Simulation summary

rhombohedral SnPbSSe (No. 160), bismuth substituting for tin, 1 in 7 by DFT (PBEsol) => energy of substitution 0.64 eV